DFT results

## β-Si$_{3}$N$_{4}$(0001) covered with NH$_{2}$ (6.0 nm⁻²) and NH (6.0 nm⁻²), loss peak (mostly the antisymmetric N-H stretch of weakly hydrogen-bonded NH2 bonded to Hf and Si) in the infrared difference spectrum (after less before, reacting groups only, field normal to the surface, 20 cm-1 line width) of the step N-HfCl(NH2)2* + NH3 → N-Hf(NH2)3* + HCl (earlier: HfCl4 binds at N-H and loses Cl as HCl, then NH3 replaces the grafted group's Cl with NH2, releasing HCl (twice)), 1.5 nm² cell
r²SCAN+rVV10 results
remark: not checked against measurements; the product may have lower forms
IR int. loss (normalized per cell, height-matched single line): 11 km/mol